Task: estimate the PBE+U result for CsCoO2 (space group P212121).
Answer: D<sub>calc</sub> 4.94 g cm⁻³

Task: estimate the r²SCAN+U result for Rb<sub>2</sub>AgCeF<sub>6</sub> (space group #14) (remark: the magnetic order is undecided).
Answer: largest site-resolved magnetic moment 0.93 μ_B, μ<sub>0M</sub> 0.06 T and energy advantage of parallel spin alignment over the best alternative arrangement 0.0 meV per magnetic atom

Task: estimate the HSE06 hybrid DFT result for Cs<sub>3</sub>AgO<sub>2</sub> (space group #15).
Answer: calculated smallest valence-to-conduction band separation at the same k-point 2.60 eV

Q: What does r2SCAN meta-GGA give for Y<sub>2</sub>NiOs<sub>3</sub> (space group #194)?
A: The magnetic moment is 0.00 Bohr magnetons per atom.

Task: estimate the r²SCAN+U result for Pb<sub>4</sub>Fe<sub>5</sub>O<sub>11</sub> (space group #82).
Answer: magnetic moment 0.00 Bohr magnetons per atom

Task: estimate the HSE06 hybrid DFT result for half-Heusler TaFeSb.
Answer: HSE06 bulk modulus 201 GPa, shear modulus calculated with the HSE06 hybrid functional 104 GPa and E (HSE06) 266 GPa

In experiments on NiCl2 (R-3m), the bulk modulus is 25.3 GPa.
Task: estimate the r²SCAN+rVV10 result for CdCl2-type NiCl<sub>2</sub> (space group #166).
Answer: bulk elastic modulus 32 GPa

Q: What does r2SCAN meta-GGA give for Na2MnNiH6 (space group P4/mbm)?
A: The ΔE<sub>f</sub> is -0.18 eV atom⁻¹.

Experimentally, Tl2O (R-3m) has a density of 10.36 g/cm³ (rhombohedral) and a cohesive energy of 2.69 eV per atom (heats of formation).
Q: What does r2SCAN meta-GGA give for Tl<sub>2</sub>O (space group #166)?
A: The D<sub>calc</sub> is 9.88 g cm⁻³, the signed distance to the hull of all other phases (positive above) is -94 meV/atom and the cohesive energy of the solid is 2.99 eV atom⁻¹.

Q: What does HSE06 hybrid DFT give for BaCaCl<sub>2</sub>F<sub>2</sub> (space group #99)?
A: The calculated smallest valence-to-conduction band separation at the same k-point is 6.52 eV.

Q: What does r2SCAN meta-GGA give for BaMg<sub>2</sub>Ge<sub>2</sub> (space group #139)?
A: The bulk elastic modulus is 48 GPa.

Task: estimate the rev-vdW-DF2 result for WSCl (space group #216).
Answer: D<sub>calc</sub> 7.31 g cm⁻³ and signed distance to the hull of all other phases (positive above) 42 meV/atom

As measured, SrO (Fm-3m) has a density of 5.04 g/cm³. As measured, SrO (phase not stated) has a smallest direct gap of 5.79 eV (2 K, at X).
Task: estimate the HSE06 hybrid DFT result for SrO (space group #194).
Answer: calculated smallest valence-to-conduction band separation at the same k-point 4.84 eV, D<sub>calc</sub> 5.06 g cm⁻³ and signed distance to the hull of all other phases (positive above) 50 meV/atom

Q: What does r²SCAN+rVV10 give for KNa<sub>2</sub>TlBr<sub>4</sub> (space group #74)?
A: The V/N is 31.2 Å³/atom.

Task: estimate the r²SCAN+U result for MnFeGaO<sub>4</sub> (space group #8).
Answer: ΔE<sub>f</sub> -1.94 eV atom⁻¹

Task: estimate the r²SCAN+rVV10 result for GeSiH2Cl6 (space group Pmc21).
Answer: V/N 23.8 Å³/atom